Within HSE06 ΔSCF on r²SCAN geometries, Hf at a substitutional site in diamond cubic Si (charge 0, atom: Si with 3 Si at 2.34 Å and 1 Hf at 2.59 Å, 2.6 Å from the defect) (remark: such values missed their lab check; one k-point can split like atoms by about 0.3 eV; the frozen core may make Si's shifts 10 to 20% too large) is found to have a ΔE<sub>B</sub>(Si 2p) relative to the perfect crystal of -0.68 eV.
Within r²SCAN, an O interstitial in wurtzite AlN (neutral charge state) is found to have a d<sub>NN</sub>(O–N) of 1.47 angstrom, a bond-stretching force constant k between O and its nearest N neighbor of 22.2 eV/Å², a d<sub>NN</sub>(O–Al) of 1.73 angstrom, a bond-stretching force constant k between O and its nearest Al neighbor of 18.0 eV/Å², a 2nd shortest O-Al interatomic distance around O of 1.82 angstrom and a radial O–Al force constant k<sub>r</sub> (2nd closest neighbouring Al atom) of 10.6 eV/Å².
Within ωB97M-V//ωB97X-D3(BJ), gaseous MoCpCl(CO)2⁺ (cation of: dicarbonylchloro(cyclopentadienyl)molybdenum) is found to have a multiplicity of the electronic ground state of 2.
The reaction O-H* + Hf(OtBu)4 → O-Hf(OtBu)3* + tBuOH (Hf(OtBu)4 = tetrakis(tert-butoxo)hafnium) at a full inhibitor layer of butylphosphonic acid (bound by BuPO3H2 + OH* → PC4H10O3* + H2O; 3.4 per nm²) on amorphous SiO2 with 4.1 OH per nm² (1.45 nm² cell) was studied in rev-vdW-DF2//r²SCAN+rVV10 (remark: not checked against measurements; crowded by its periodic images; from a constrained structure, not a true saddle; one patch of a glass that a learned potential made; other bonds change too; the slab has a lower form), where its transition-state energy relative to the adsorbed state equals 7.49 eV.
Within r²SCAN, aluminum-doped ZrO<sub>2</sub> in the polar Pca2_1 phase, Al on 6.25% of cation sites with compensating V_O on 1.56% of O sites ((111) thin film, in-plane biaxial strain +2%, one Zr<sub>30</sub>Al<sub>2</sub>O<sub>63</sub> quasirandom supercell, homogeneous ferroelectric switching along the Pbcm path in which O²⁻ penetrates the cation planes) (remark: the same calculation in r2SCAN+rVV10 missed its lab check; the polar phase is strongly distorted; real films switch at far lower fields) is found to have a forward intrinsic coercive field (maximum-slope estimate from the switching path) of 13.2 MV/cm and an intrinsic coercive field for backward switching, from the steepest slope of the energy path of 15.1 MV/cm.
the elementary step CH<sub>3</sub>C(N)NC(CH<sub>2</sub>)O* + O* → CH<sub>3</sub>C(N)NC(CH)O* + OH* on Cu(111) was studied in optB88-vdW//rev-vdW-DF2 (remark: the same calculation in rev-vdW-DF2 missed its lab check), where its activation energy E<sub>a</sub> (reference: reactants adsorbed separately) equals 1.26 eV.
Within LC-ωPBE-D3(BJ)/SMD//B3LYP-D4 with no outer waters and a literature proton hydration energy, the aqueous equilibrium [Sc(NH3)(H2O)7]³⁺ ⇌ [Sc(NH3)(OH)(H2O)4]²⁺ + 2 H2O + H⁺ (remark: the same calculation in ωB97M-V/SMD missed its lab check; the method's mean absolute error on like measurements is 4.1 log units) is found to have an acid dissociation constant (pKa) at 25 °C of -3.6.
dissociative electron capture by gaseous MoOCl<sub>3</sub> to give MoCl<sub>3</sub>⁻ and atomic oxygen was studied in r²SCAN-D4//ωB97X-D3(BJ) (remark: not checked against measurements), where its 0 K thermochemical limit for the reaction equals 3.99 eV.
the dissociation of adsorbed CH<sub>2</sub>CNHCH<sub>2</sub> into adsorbed CH<sub>2</sub>CNHCH and H on Co(0001) was studied in optB88-vdW//rev-vdW-DF2 (remark: the same calculation in rev-vdW-DF2 missed its lab check), where its E<sub>a</sub> from the adsorbed reactant equals 0.46 eV.
Within unimolecular rate theory on PBE0-D3(BJ), gaseous Zr(CH3O)(MeCp)2(CH3) (at 10 Pa with 100 Pa N<sub>2</sub> as the bath gas) (remark: the same calculation in ωB97M-V missed its lab check on main-group rates) is found to have a log10 k<sub>uni</sub> (k<sub>uni</sub> in s⁻¹, summed over all one-step decomposition channels) at 100 °C of -6.3, a log10 k<sub>uni</sub> (k<sub>uni</sub> in s⁻¹, summed over all one-step decomposition channels) at 200 °C of -2.4, a log10 k<sub>uni</sub> (k<sub>uni</sub> in s⁻¹, summed over all one-step decomposition channels) at 300 °C of 0.2, a log10 k<sub>uni</sub> (k<sub>uni</sub> in s⁻¹, summed over all one-step decomposition channels) at 400 °C of 2.0 and a temperature at which the total single-step unimolecular decomposition rate constant reaches 0.01 s⁻¹ of 210 °C.
Within HSE06 on r²SCAN geometries, an O atom (bonded to 2 In and 2 Zn; 3.05 Å from the defect) at an O vacancy (charge 0; the missing O was bonded to 2 In, 1 Ga and 1 Zn; nearest metals Ga at 1.7 Å, In at 2.1 Å, In at 2.4 Å, Zn at 2.7 Å and Zn at 2.9 Å) in amorphous phase of In-Ga-Zn-O with 2:1:3 cation stoichiometry (remark: such values missed their lab check; a learned potential made the glass; it may ionize in a larger cell; the sign means little, as η is near 1) is found to have a ¹⁷O C_Q of -3.36 MHz.
The reaction B-O + NH3 → B-NH2 + H-O of one molecule with one B-O bond in amorphous Si<sub>28</sub>B<sub>6</sub>P<sub>4</sub>O<sub>75</sub> (BPSG, 3 B : 2 P : 14 Si) (one site chosen for a low-lying TS, bond length 1.38 Å, attacked B neighbors: 3 O, leaving O neighbors: 1 B + 1 P, B–O–P angle: 140°) was studied in PBE0-D3(BJ) on r²SCAN+rVV10 geometries (remark: the glass is a bond-switching model), where its calculated electronic gap of the cell at k = 0 before the gas molecule enters equals 7.81 eV, its calculated cell bandgap at the Γ point with the molecule adjacent, prior to reaction equals 7.58 eV, its calculated supercell bandgap at the Γ point in the transition state equals 7.71 eV and its calculated band gap E<sub>g</sub> of the simulation cell (Γ point, product) equals 7.72 eV.